First-principles data

ωB97M-V/SMD//B3LYP-D4 with no outer waters run on aqueous conversion of [HfCl3(H2O)4]⁺ (pentagonal bipyramidal, singlet) to [HfCl3(H2O)5]⁺ (dodecahedral, singlet), equation balanced using liquid H2O (remark: not checked against measurements) finished: standard Gibbs energy change at 25 °C = 14.0 kJ/mol
RPBE ΔSCF on r2SCAN+rVV10 geometries run on clean Rh(111) surface, C atom (in a molecule with no bond to the surface; bonded to 3 H and C; one of 3 alike) of intact adsorbed GaEt3, at a coverage of 1.01/nm² (remark: not checked against measurements; at best metastable, as a reacted form is lower; a charge-transfer final state, so the main line may lie higher) finished: C 1s CLS (reference: C bonded to 3 H and C in gas-phase Et3Ga, work function φ of the adsorbate-free surface added) = -0.89 eV